Computed values

gaseous MoMeF⁻, sextet, anion of: fluoro(methyl)molybdenum by ωB97M-V//ωB97X-D3(BJ) (remark: a ground state's spin is unsure) → Eel(quartet) − Eel(sextet) 0.09 eV
gaseous MoCl(OMe)⁻, sextet, anion of: chloro(methoxo)molybdenum by PBE0-D3(BJ)//ωB97X-D3(BJ) → Eel(quartet) − Eel(sextet) 0.63 eV
gaseous NbI⁻, sextet, anion of: niobium monoiodide by B2GP-PLYP-D3(BJ)//ωB97X-D3(BJ) (remark: a ground state's spin is unsure) → Eel(quartet) − Eel(sextet) 0.15 eV
gaseous MoFCl⁻, sextet, anion of: chlorofluoromolybdenum by B2GP-PLYP-D3(BJ)//ωB97X-D3(BJ) → Eel(quartet) − Eel(sextet) 0.64 eV
gaseous Mo(Me-amd), name: (N,N'-dimethylacetamidinato)molybdenum by r²SCAN-D4//ωB97X-D3(BJ) (remark: the quartet is spin-contaminated, so the true gap may differ much) → Eel(quartet) − Eel(sextet) 0.67 eV
gaseous FeOBr, name: bromooxoiron by PBE0-D3(BJ)//ωB97X-D3(BJ) (remark: the quartet is spin-contaminated, so the true gap may differ much) → Eel(quartet) − Eel(sextet) 0.35 eV
gaseous Fe(acac), name: (acetylacetonato)iron by PBE0-D3(BJ)//ωB97X-D3(BJ) (remark: a ground state's spin is unsure) → Eel(quartet) − Eel(sextet) 0.24 eV
gaseous Cr(PF3)2⁻, sextet, anion of: bis(trifluorophosphine)chromium by r²SCAN-D4//ωB97X-D3(BJ) (remark: the quartet is spin-contaminated, so the true gap may differ much) → Eel(quartet) − Eel(sextet) 0.55 eV
gaseous MoHCl⁺, sextet, rearranged, cation of: chlorohydridomolybdenum by r²SCAN-D4//ωB97X-D3(BJ) → Eel(quartet) − Eel(sextet) 0.40 eV
gaseous Mo(NCMe)⁻, sextet, anion of: (acetonitrile)molybdenum by PBE0-D3(BJ)//ωB97X-D3(BJ) (remark: the quartet is spin-contaminated, so the true gap may differ much; a ground state's spin is unsure) → Eel(quartet) − Eel(sextet) 0.13 eV
gaseous ReF2, name: rhenium difluoride by ωB97M-V//ωB97X-D3(BJ) → Eel(quartet) − Eel(sextet) 0.24 eV
gaseous OsS⁺, sextet, cation of: osmium monosulfide by PBE0-D3(BJ)//ωB97X-D3(BJ) (remark: a ground state's spin is unsure) → Eel(quartet) − Eel(sextet) 0.30 eV
gaseous CoF2(NH2)⁺, sextet, cation of: amidodifluorocobalt by r²SCAN-D4//ωB97X-D3(BJ) (remark: the quartet is spin-contaminated, so the true gap may differ much; a ground state's spin is unsure) → Eel(quartet) − Eel(sextet) 0.16 eV
gaseous OsF2⁺, sextet, cation of: osmium difluoride by r²SCAN-D4//ωB97X-D3(BJ) → Eel(quartet) − Eel(sextet) 0.27 eV